aqueous-phase scission of the silicon–oxygen bond in Si(OH)2F-OSiH3 (a molecular model for SiO2) by H3PO4, 3 further explicit waters, etchant at 1 mol/L, associative path by LC-ωPBE-D3(BJ)/SMD//B3LYP-D4 (remark: this method missed its lab check) -> free energy of the adduct intermediate relative to the isolated reactants at 25 °C 23.9 kJ/mol
H_i defect in amorphous Ga-Zn oxide, cation ratio Ga:Zn = 2:1, 168-atom sample no. 7 by r²SCAN + transition-state theory (remark: a learned potential made the glass; not checked against measurements) -> isotope ratio of diffusion coefficients D_H/D_D at T = 100 °C 1.0, isotope ratio of diffusion coefficients D_H/D_D at T = 200 °C 1.0, isotope ratio of diffusion coefficients D_H/D_D at T = 300 °C 1.0, isotope ratio of diffusion coefficients D_H/D_D at T = 400 °C 1.1